DFT results

- LiTe2V (space group P63/mmc), biaxially strained by +1% in the (0001) plane: PET-OMAD-S (machine-learned potential) lowest optical phonon at the zone centre (negative if imaginary) 46.10 cm⁻¹